Calculated properties

[r²SCAN] tetragonal TiAlN₂ [I4₁/amd, #141], platinum diffusion via vacancies, atomically ordered alloy, impurity substituting for nitrogen and paired with a vacant nitrogen site (remark: this method missed its lab check): diffusion activation energy at constant vacancy concentration = 2.68 eV